## ZrAsBr, 2D sheet, two layers, turned 180°, As over Br
DFT-r2SCAN results
calculated smallest direct gap: 1.460 eV

## BiSbSeTe<sub>2</sub>, 2D sheet, two layers, turned 180°, Te over Sb
r2SCAN+rVV10 results
remark: doubtful
electron affinity: 4.42 eV

## trigonal ordered ZrSe<sub>0.5</sub>Te<sub>1.5</sub> (No. 156)
PBE+D3(BJ) results
electronic density of states near the Fermi level (within about 0.4 eV): 0.324 states/eV per atom

## hexagonal PtIr (No. 187), 3 + 3 superlattice
WC results
electronic density of states near the Fermi level (within about 0.4 eV): 1.383 states/eV per atom

## NbTaSi4 (F222)
WC results
electronic density of states near the Fermi level (within about 0.4 eV): 0.317 states/eV per atom

## Tl<sub>2</sub>PbGeTe<sub>2</sub>, 2D sheet, two layers, turned 180°, Te over Tl
DFT (LDA) results
electronic density of states near the Fermi level (within about 0.2 eV): 0.124 states/eV per atom

## GeSe<sub>2</sub>, 2D sheet
r2SCAN+D3(BJ) results
electron affinity: 5.69 eV

## TaNbN2 (P-3m1)
DFT-r2SCAN results
remark: doubtful: it includes the strain energy of another functional's geometry
ΔH<sub>f</sub>: -1.30 eV per atom

## CdF2, sheet, two layers, turned 180°, F over F
HSEsol results
VBM depth below vacuum: 10.41 eV

## GeSb<sub>2</sub>Se<sub>4</sub>, 2D sheet, two layers, parallel, Se over Se
DFT (LDA) results
remark: doubtful
electron work function: 4.82 eV

## HfZrSe2Te2 (Pm)
PBE+D3(BJ) results
ΔH<sub>f</sub>: -1.09 eV per atom

## InS, sheet, two layers, parallel, S over S
PBE0@PBE results
electron affinity: 4.06 eV

## Cs4PdPtC4 (P-3m1), 2 + 2 superlattice
PET-MAD-S 1.6 (machine-learned potential) results
ΔH<sub>f</sub>: -0.15 eV per atom

## SnGe3Te2Se2 (R3m), 2 + 2 superlattice
DFT-PBEsol results
ΔH<sub>f</sub>: -0.21 eV per atom

## monoclinic ordered RhSi<sub>0.5</sub>Ge<sub>0.5</sub> (No. 14), 2 + 2 superlattice
SevenNet-0 (machine-learned potential) results
mean atomic volume: 14.8 Å³ per atom

## orthorhombic Ni<sub>2</sub>PdFe (No. 25)
DFT-PBEsol results
calculated band gap: 0.00 eV